DFT results

NH-covered TiN(111) with one group on every site that the next nitrogen layer would occupy, (dimethylamino)trimethylsilane adsorbed, 0.93 nm² cell by r2SCAN+rVV10 (remark: not checked against measurements) => E_ads of the molecule (negative = bound) -0.66 eV
SiHCl* dissociation to SiH* + Cl* on Si-terminated RhSi(011), a MnP-type structure indexed with b < a < c by harmonic transition-state theory on RPBE//rev-vdW-DF2 => base-10 logarithm of the forward reaction rate constant in s⁻¹ at 200 °C 9.2, base-10 logarithm of the forward reaction rate constant in s⁻¹ at 300 °C 9.8, base-10 logarithm of the forward reaction rate constant in s⁻¹ at 400 °C 10.2, log10 of the reverse reaction rate per site in s⁻¹ at unit coverages and 300 °C 7.8
Si–Si scission by HF2⁻(aq) at SiF-Si in the Si(100) cluster model (dimer backbond, H-terminated Si9 cage), 3 further explicit waters, etchant at 1 mol/L, associative path by ωB97M-V/C-PCM//B3LYP-D4 (remark: this method missed its lab check; no saddle was found, so a constrained structure stands in for it; in ωB97M-V/SMD it lies below a neighboring minimum, so is no barrier from that side) => G(TS2) − G(separated reactants) for the Si–Si bond-breaking step at 25 °C 56.6 kJ/mol
ScAu4 (I4/m), r2SCAN structure by r2SCAN with spin–orbit coupling + Boltzmann transport with a constant mean free path (remark: the same calculation in r2SCAN missed its lab check) => apparent carrier conc. n_Hall at 295 K (from magnitude of avg. RH) 2.10 ×10²² cm⁻³, Hall mobility per nanometre of carrier mean free path (T = 295 K) 1.71 cm²/Vs
amorphous In-Zn oxide (In:Zn = 1:1), In atom (bonded to 6 O; 3.76 Å from the defect) at an O vacancy holding one H (charge -1; as H on metal; the missing O was bonded to 3 In and 1 Zn; nearest metals In at 1.7 Å, In at 2.3 Å, In at 2.5 Å, In at 2.5 Å and Zn at 3.5 Å) by DFT (r2SCAN) (remark: not checked against measurements; a learned potential made the glass; it may ionize in a larger cell; metals trap two of the electrons, and in HSE06 such forms are almost never as stable as charge +1; without the cell's charged background, about 0.2 eV higher per unit of positive charge; with the core hole its sign may differ) => initial-state In 1s binding energy relative to the average for indium in the defect-free film -0.14 eV, initial-state ΔBE(In 1s) vs. the same atom without the defect -0.01 eV
Ge(100)-(2×1):H with one H bonded to each Ge of every dimer, band of the rock of CH3 bonded to N (the 2nd highest in wavenumber of 3 such; 3 modes per cell) at the reacting site after the step Ge-H* + Hf(NMe2)4 → Ge-Hf(NMe2)3* + HNMe2, 1.3 nm² cell by r2SCAN+rVV10 (remark: not checked against measurements; this method's intensities are noisy on Si and Ge, and weak ones by twofold or more; the product may have lower forms) => IR intensity per cell from the dynamic dipole normal to the surface 3.6 km/mol
CH3C(O)2CHC(CH3)O* fragmentation step giving CH3C(CH)O* + CH3C(O)O* on an Mo(321) slab by r2SCAN+rVV10//rev-vdW-DF2 (remark: not checked against measurements) => ΔE of reaction with adsorbates at infinite separation -0.52 eV
gas-phase dissociation MoCpMe⁺ → MoCp⁺ + CH3 by ωB97M-V//ωB97X-D3(BJ) (remark: not checked against measurements) => energy of dissociation at 0 K 2.62 eV
otherwise bare In2O3(111) slab in the bixbyite structure carrying 6.8 adsorbed HF per nm², 1.78 nm² cell by RPBE//r2SCAN+rVV10 (remark: a rebuilt layer, which a real surface needn't reach) => vacuum level shift relative to the unmodified surface, referenced to the electrostatic potential deep in the slab 0.08 eV
amorphous-phase InGaZnO4, Ga atom (bonded to 4 O; 3.84 Å from the defect) at interstitial H (charge -1; as H on metal; nearest metals Zn at 1.7 Å, In at 2.1 Å, Zn at 2.9 Å, Ga at 3.0 Å and In at 3.2 Å) by HSE06 on r2SCAN geometries (remark: such values missed their lab check; a learned potential made the glass; usually not the lowest form at this charge; includes a lasting rearrangement of the glass) => C_Q (e²qQ/h) of ⁷¹Ga 28.8 MHz
AlH(CH3)F* dissociation to Al(CH3)F* + H* on the IrAl(110) surface exposing both Al and Ir by RPBE//rev-vdW-DF2 (remark: no saddle was found on the path) => maximum energy along the proposed reaction path, relative to the gas-phase reactant -2.29 eV
amorphous In-Zn oxide (In:Zn = 1:3), O atom (bonded to 4 Zn; 3.21 Å from the defect) at interstitial H (charge +1; as a hydroxyl; nearest metals Zn at 2.1 Å, Zn at 2.4 Å, In at 2.6 Å, In at 2.7 Å and Zn at 2.7 Å) by HSE06 on r2SCAN geometries (remark: such values missed their lab check; a learned potential made the glass; includes a lasting rearrangement of the glass) => ¹⁷O quadrupole coupling constant (C_Q) 4.24 MHz
Ti-substituted ZrO2 with the tetragonal P42/nmc structure and an Ti cation fraction of 12.5%, clamped to the polar phase's (111) plane at -2% biaxial strain, in its own lowest orientation, one quasi-random Zr28Ti4O64 cell by DFT-PBEsol (remark: the same calculation in r2SCAN+rVV10 missed its lab check; the tetragonal cell is distorted, and is tetragonal only on average) => direction-averaged clamped-strain static permittivity 50.3, static permittivity normal to the film at fixed strain, with its fourfold axis at about 55° to the film's normal 52.7, smallest principal static relative permittivity, strain-clamped 21.6, ε2^S (static, ε1^S ≤ ε2^S ≤ ε3^S, principal values) 55.3, maximum principal value of the clamped static dielectric tensor (constant strain) 74.0
β-Si3N4(0001) with surface group densities of 6.0 nm⁻² for NH2 and 6.0 nm⁻² for NH, etch step (*N)2(*NH)SiH + HF(g) → (*N)2SiHF···*NH2 (HF adding across the Si-N back bond (to *NH)), 1.50 nm² cell by transition-state theory on rev-vdW-DF2//r2SCAN+rVV10 (remark: r2SCAN+rVV10 missed its lab check on barriers; a higher saddle may lie on the way) => log10(r/s⁻¹) for barrier crossing per vacant site from the gas at 1 Torr and 250 °C -1.8, log10(r/s⁻¹) for barrier crossing per vacant site from the gas at 1 Torr and 600 °C -0.1, log10 of the forward rate constant (s⁻¹) at 25 °C, starting from the adsorbed reactant -6.8, log10 of the forward rate constant (s⁻¹) at 250 °C, starting from the adsorbed reactant 1.4, log10 of the forward rate constant (s⁻¹) at 600 °C, starting from the adsorbed reactant 5.8
AlCl on Ru(0001), 1.02 nm² cell by optB88-vdW//rev-vdW-DF2 (remark: not checked against measurements; at best metastable in rev-vdW-DF2) => average binding energy per adsorbate at 11.8 per nm², with negative meaning bound -2.80 eV
aqueous cleavage of the Hf-N bond of Hf(NH2)3-NHHf(NH2)3 (a cluster model of a nitrogen-rich nitride of Hf) by acid hydrolysis with H3O⁺, 3 further explicit waters, etchant at 1 mol/L, hydrolysis by ωB97M-V/SMD//B3LYP-D4 (remark: this method missed its lab check; includes the metal's uptake of water; the metal may hold too few waters; forms with a further bridge, which can be much lower, were left out) => electronic energy of the reactant complex relative to the isolated reactants -620.8 kJ/mol, electronic activation energy ΔE‡ for breaking the Hf–N bond, referenced to infinitely separated reactants -562.8 kJ/mol, electronic energy of the product complex relative to the isolated reactants -585.1 kJ/mol